P2Te3 (space group P21/c); HSE06+D3; atomic volume 26.4 Å³ per atom
Bi₂OSr₃ (space group Cmcm); hybrid DFT (HSE06); theoretical band gap 0.00 eV
MgS (space group Pnma); TDDFT on the F centre (PBE0, in an embedded cluster); mean F-band absorption energy E_abs from time-dependent DFT 3.25 eV; TD-DFT energy of the lowest component of the F-centre absorption band 2.92 eV; energy splitting ΔE of the F center's optical absorption band in TDDFT 0.70 eV
Ca₉O₁₂Y₂ (space group C2/m); hybrid DFT (HSE06); formation enthalpy -3.08 eV/atom
F₇VZn (space group Imma); r2SCAN+rVV10; atomic volume 13.5 Å³ per atom
AgCu₇(013) surface (space group Pmmm); DFT (r2SCAN); surface energy per unit area 1.53 J/m^2
Dy₆Ge₇Ni₁₆ (space group Fm-3m); DFT (r2SCAN); shear modulus of elasticity 64 GPa; Young's modulus (Y) 168 GPa
BCa₃O₃₂V₁₂ (space group P1); hybrid DFT (HSE06); theoretical band gap 1.98 eV
In₂N₂Sc₃ (space group R-3m); DFT (r2SCAN); magnetic moment per atom 0.00 μB/atom
BrOY (space group C2/m); DFT (r2SCAN); atomic volume 22.3 Å³ per atom
GdBi22Cu8ScO48 (space group C2); r2SCAN+U (remark: the magnetic order is undecided); magnetic moment per atom 0.09 μB/atom
NbNi₆Zr(021) surface (space group Pmm2), NM calculation; DFT (PBEsol); surface energy per unit area 2.49 J/m^2
BC₂₄N₇Zr₃₂ (space group P4/mmm); DFT (r2SCAN); formation enthalpy -1.24 eV/atom
C₂ScTa (space group R-3m); DFT (r2SCAN); formation enthalpy -0.82 eV/atom
B₂O₆S (space group C2); r2SCAN+rVV10; atomic volume 9.0 Å³ per atom
Ca₆O₉Sc₂(0001) surface (space group P-3m1); the study of adsorption in HSE06 (starting from r2SCAN's structures); DFT-HSE06 adsorption energy of atomic fluorine 2.27 eV
Ti3TaN2 (space group Cmcm), (101) surface; DFT (r2SCAN); surface energy per unit area 2.47 J/m^2
SeSn₂Te (space group R-3m); r2SCAN+rVV10; crystallographic density Dx 6.33 g cm⁻³; cohesion energy 3.38 eV/atom; density of states at the Fermi level 0.006 per eV per atom
VMo9As8 (space group P4/m); DFT (PBEsol); atomic volume 16.4 Å³ per atom
Li₁₇MnO₃₆Ta₁₇Ti (space group Cm); DFT (r2SCAN) (remark: the magnetic order is undecided); maximum local magnetic moment 3.55 Bohr magnetons
GeK₂MgS₄ (space group Fddd); r2SCAN+rVV10; crystallographic density Dx 2.37 g cm⁻³; formation energy with respect to competing phases 33 meV atom⁻¹; cohesion energy 3.73 eV/atom
CuLu₃S₇Si (space group P6₃); an optimally tuned hybrid (PBE-based, with a spin-orbit correction); theoretical band gap indirectness (E_dir − Eg) from the optimally tuned hybrid 0.00 eV
Zr3InC2Bi (space group P21/m); DFT (r2SCAN); atomic volume 18.7 Å³ per atom
BeSiZr (space group P6₃/mmc); DFT (r2SCAN); mean E_vac for a set of vacancies 2.58 eV
B₂Cd₂Co₁₁Zr₃ (space group R-3m); DFT (r2SCAN); bulk modulus 166 GPa
Ge₁₂KPt₄(301) surface (space group Im-3); DFT (r2SCAN); surface energy per unit area 0.85 J/m^2
BaBi₂O₄ (space group C2/m); hybrid DFT (HSE06); theoretical smallest valence-to-conduction band separation at the same k-point 3.74 eV; theoretical SOC-corrected band gap 3.57 eV
C₂PbSi (space group R3m); DFT (r2SCAN); atomic volume 14.1 Å³ per atom
CoTe₄Ti₂ (space group P2/c); DFT (r2SCAN); theoretical band gap 0.00 eV
O₈PbSn₃ (space group P2/m); r2SCAN+rVV10; first-step weight loss due to O₂ release 1.4 %
IOSc (space group P6₃/m); hybrid DFT (HSE06); formation enthalpy -2.60 eV/atom
Al₈Ga₈GdLiMg₆O₃₂ (space group P1); DFT (r2SCAN); crystallographic density Dx 4.82 g cm⁻³; formation energy with respect to competing phases 42 meV atom⁻¹; cohesion energy 5.64 eV/atom